According to PET-MAD-S 1.6 (machine-learned potential), cubic W6MoSn in Pm-3 has a polycrystalline P-wave velocity of 4.638 km/s, a speed of sound (shear waves, polycrystal) of 2.467 km/s and a θD from the mean sound velocity of 322.5 K.
According to hybrid DFT (HSE06), orthorhombic CdZnGe in Cmcm (remark: doubtful: it relaxed to a cell whose proportions differ from the given one's by over 8%) has a near-Fermi-level density of states (DOS, window half-width ≈ 0.2 eV) of 0.220 states/eV per atom.